At the r2SCAN+rVV10 level, the reaction [S]* + Ru(EtCp)2 → EtCp* + [S]Ru(EtCp) (Ru(EtCp)2 = bis(ethylcyclopentadienyl)ruthenium) at a full inhibitor layer of benzenethiol (bound by PhSH → C6H5* + S* + ½ H2; 1.9 per nm²) on bare Ru(0001) (1.57 nm² cell) (remark: not checked against measurements; from a constrained structure, not a true saddle) shows an E$_{TS}$ − E(separated reactants) of 1.93 eV and a reaction barrier from the adsorbed state of 2.84 eV. According to HSE06-D3(BJ)//r2SCAN+rVV10, the reaction [C4H9S]* + Hf(NMe2)4 → NMe2* + [C4H9S]Hf(NMe2)3 (Hf(NMe2)4 = tetrakis(dimethylamido)hafnium) at a full inhibitor layer of butanethiol (bound by BuSH + OH* → C4H9S* + H2O; 5.7 per nm²) on Co native oxide surface model: wurtzite CoO(0001), 5.7 OH/nm², all bridging (supercell area of 1.40 nm²) (remark: not checked against measurements; from a constrained structure, not a true saddle) has an E$_{TS}$ − E(separated reactants) of 7.28 eV and a reaction barrier from the adsorbed state of 7.81 eV. According to r2SCAN+rVV10, the reaction [C4H10N]* + HfCl4 → Cl* + [C4H10N]HfCl3 at a full inhibitor layer of butylamine (bound by BuNH2 → C4H10N* + ½ H2; 6.1 per nm²), less one molecule per cell, on clean Cu(111) surface (supercell area of 1.48 nm²) (remark: not checked against measurements; the top may be a constrained point on the way into the layer) has an E$_{TS}$ − E(separated reactants) of 0.08 eV. At the r2SCAN+rVV10 level, the reaction O-[C3H9Si]* + Mo(NMe2)4 → O-Mo(NMe2)3* + [C3H9Si]NMe2 (Mo(NMe2)4 = tetrakis(dimethylamido)molybdenum) at a full inhibitor layer of (dimethylamino)trimethylsilane (bound by SiMe3(NMe2) + H* → SiC3H9* + C2H7N; 2.8 per nm²) on OH-terminated amorphous SiO$_2$ (4.1 OH nm⁻²) (supercell area of 1.45 nm²) (remark: not checked against measurements; one patch of a glass that a learned potential made; the slab has a lower form) shows an E$_{TS}$ − E(separated reactants) of 2.23 eV, a reaction barrier from the adsorbed state of 2.73 eV and a reaction energy between isolated reactants and isolated products of 0.10 eV. According to ωB97M-V//r2SCAN+rVV10, the reaction O-H* + Hf(NMe2)4 → O-Hf(NMe2)3* + HNMe2 (Hf(NMe2)4 = tetrakis(dimethylamido)hafnium) at a full inhibitor layer of butylphosphonic acid (bound by BuPO3H2 + OH* → PC4H10O3* + H2O; 3.3 per nm²) on OH-terminated amorphous HfO$_2$ (6.7 OH nm⁻²) (supercell area of 1.19 nm²) (remark: not checked against measurements; from a constrained structure, not a true saddle; one patch of a glass that a learned potential made) has an E$_{TS}$ − E(separated reactants) of 1.02 eV, a reaction barrier from the adsorbed state of 1.89 eV and an inhibitor-induced shift in transition-state energy (inhibited minus uninhibited surface, each at its best site) of 3.15 eV. According to ωB97M-V//r2SCAN+rVV10, the reaction [C6H6N]* + Ru(tmm)(CO)3 → [C6H6N]Ru(tmm)(CO)2* + CO (Ru(tmm)(CO)3 = tricarbonyl(trimethylenemethane)ruthenium) at a full inhibitor layer of aniline (bound by aniline + OH* → C6H6N* + H2O; 4.5 per nm²), less one molecule per cell, on OH-terminated amorphous Al$_2$O$_3$ (7.2 OH nm⁻²) (supercell area of 1.11 nm²) (remark: not checked against measurements; an unconfirmed saddle; one patch of a glass that a learned potential made; the slab has a lower form) has an E$_{TS}$ − E(separated reactants) of 1.03 eV and a reaction barrier from the adsorbed state of 1.59 eV. At the r2SCAN+rVV10 level, the reaction Hf(NMe2)4 → C8H23HfN4* + H* (by C-H scission; Hf(NMe2)4 = tetrakis(dimethylamido)hafnium) at a full inhibitor layer of HCOOH (bound by HCOOH → CHO2* + ½ H2; 7.4 per nm²) on clean W(110) surface (supercell area of 1.48 nm²) (remark: not checked against measurements; the inhibitors move aside, over an unknown barrier) shows an E$_{TS}$ − E(separated reactants) of 0.04 eV, a reaction barrier from the adsorbed state of 1.26 eV, an inhibitor-induced shift in transition-state energy (inhibited minus uninhibited surface, each at its best site) of 3.66 eV and an E(adsorbed products) − E(separated reactants) of -1.03 eV. At the rev-vdW-DF2//r2SCAN+rVV10 level, the reaction Si-H* + Hf(NMe2)4 → Si-NMe2* + HfH(NMe2)3 (Hf(NMe2)4 = tetrakis(dimethylamido)hafnium) at a full inhibitor layer of butylphosphonic acid (bound by BuPO3H2 + H* → PC4H10O3* + H2; 5.1 per nm²) on Si(100)-(2×1) with two H per dimer, one on each dimer atom (supercell area of 1.18 nm²) (remark: not checked against measurements; a surface atom is drawn up, over an unknown barrier; from a constrained structure, not a true saddle; other bonds change too) shows an E$_{TS}$ − E(separated reactants) of 5.05 eV and a reaction barrier from the adsorbed state of 5.66 eV. According to PBE0-D3(BJ) on r2SCAN+rVV10 geometries, the reaction P=O + HF → P(F)-OH of one molecule with one P=O bond in borophosphosilicate glass with three B and two P to 14 Si (modelled as Si28B6P4O75) (mean over 3 typical bonds) (remark: barely checked against measurements; the glass is a bond-switching model; probably about 0.2 eV too low, to judge by coupled cluster on molecules) has a barrier height ΔE‡ relative to the infinitely separated molecule and glass of 0.46 eV and a transition-state energy above the molecule's lowest state beside the bond of 0.97 eV. At the optB88-vdW//r2SCAN+rVV10 level, the reaction SiH3(NiPr2) → SiH3* + NiPr2* (SiH3(NiPr2) = (diisopropylamino)silane) at a full inhibitor layer of butanethiol (bound by BuSH → C4H9S* + ½ H2; 5.9 per nm²) on clean Mo(110) surface (supercell area of 1.54 nm²) (remark: not checked against measurements; a structure isn't fully relaxed; from a constrained structure, not a true saddle; the inhibitors move aside, over an unknown barrier) shows an E$_{TS}$ − E(separated reactants) of 5.78 eV, a reaction barrier from the adsorbed state of 6.35 eV and an inhibitor-induced shift in transition-state energy (inhibited minus uninhibited surface, each at its best site) of 8.00 eV. According to optB88-vdW//r2SCAN+rVV10, the reaction O-H* + Hf(NMe2)4 → O-Hf(NMe2)3* + HNMe2 (Hf(NMe2)4 = tetrakis(dimethylamido)hafnium) at a full inhibitor layer of acetic acid (bound by AcOH + OH* → C2H3O2* + H2O; 4.1 per nm²), less one molecule per cell, on OH-terminated amorphous TiO$_2$ (4.1 OH nm⁻²) (supercell area of 1.46 nm²) (remark: not checked against measurements; from a constrained structure, not a true saddle; one patch of a glass that a learned potential made) has an E$_{TS}$ − E(separated reactants) of -1.44 eV and an inhibitor-induced shift in transition-state energy (inhibited minus uninhibited surface, each at its best site) of 0.73 eV. According to optB88-vdW//r2SCAN+rVV10, the reaction N-H* + MoCl5 → N-MoCl4* + HCl at a full inhibitor layer of butylamine (bound by BuNH2 → C4H11N*; 1.7 per nm²) on amorphous Si3N4 with 4.3 NH2 and 4.3 NH per nm² (1.16 nm² cell) (remark: not checked against measurements; an unconfirmed saddle; its edge-sharing tetrahedra may be unusually reactive; one patch of a glass that a learned potential made; the slab has a lower form) has an E$_{TS}$ − E(separated reactants) of -1.91 eV, a reaction barrier from the adsorbed state of 0.41 eV and an inhibitor-induced shift in transition-state energy (inhibited minus uninhibited surface, each at its best site) of -0.89 eV.